Computed values

Compound, Space group, Case, Functional, Remark, Result
Fe2NiPd, "I4/mmm, no. 139", "manganese substitutional on iron (Mn_Fe), sublattice concentration 1/16", DFT-PBEsol, -, electronic DOS in a window of about ±0.4 eV centered on the Fermi energy 0.783 states/eV per atom; spin polarization around the Fermi energy -37.32 %; total spin moment m_s of the cell 52.21 μB; maximum site-projected spin moment 3.274 μB
AsGa3In3Sb5, "Cm, no. 8", "neutral gallium-site vacancy (V_Ga) (next to 2 As and 2 Sb), 36-atom simulation cell", DFT-HSE06, -, electronic DOS in a window of about ±0.4 eV centered on the Fermi energy 0.255 states/eV per atom
Nb3W, R-3m, "neutral Nb vacancy, 32-atom cell", OFR2, -, electronic DOS in a window of about ±0.4 eV centered on the Fermi energy 1.078 states/eV per atom
Sc3Se, Pnma, "neutral Se vacancy, 32-atom cell", r²SCAN+D3(BJ), -, electronic DOS in a window of about ±0.4 eV centered on the Fermi energy 1.018 states/eV per atom
AgIn3Sn2S8, R3m, "Te substituting for S (next to 1 Ag, 2 In and 1 Sn), 1 in 16", DFT-PBEsol, -, electronic DOS in a window of about ±0.4 eV centered on the Fermi energy 0.149 states/eV per atom
BBr3Cl2Sc4, "P-1, no. 2", -, DFT (LDA), -, electronic DOS in a window of about ±0.4 eV centered on the Fermi energy 0.407 states/eV per atom
B2NiRu2, "P4/mbm, no. 127", "aluminum substitutional on nickel (Al_Ni), sublattice concentration 1/8", optB88-vdW, -, electronic DOS in a window of about ±0.4 eV centered on the Fermi energy 0.661 states/eV per atom
Ni12SbSn3, "P4/mmm, no. 123", "manganese substitutional on nickel (Mn_Ni) (site 2 of 5), 8.33% Mn substitution", DFT-PBEsol, -, electronic DOS in a window of about ±0.4 eV centered on the Fermi energy 0.735 states/eV per atom; spin polarization around the Fermi energy -3.02 %; total spin moment m_s of the cell 2.567 μB; maximum site-projected spin moment 2.794 μB
Ag3AuPt2, "P-3m1, no. 164", -, AM05, -, electronic DOS in a window of about ±0.4 eV centered on the Fermi energy 0.392 states/eV per atom
Ni2AgZnF8, Cmmm, "neutral Ag-on-Ni antisite, 24-atom cell", DFT-PBEsol, not the ground state, electronic DOS in a window of about ±0.4 eV centered on the Fermi energy 0.579 states/eV per atom; spin polarization around the Fermi energy -17.52 %; total spin moment m_s of the cell 5.163 μB; maximum site-projected spin moment 1.713 μB
D022 NbAl3, I4/mmm, "Cu substituting for Al (site 2 of 2), 1 in 27", DFT (LDA), -, electronic DOS in a window of about ±0.4 eV centered on the Fermi energy 0.265 states/eV per atom
Ba3Sr3Ir3AlGa2, Cm, -, DFT (LDA), -, electronic DOS in a window of about ±0.4 eV centered on the Fermi energy 0.770 states/eV per atom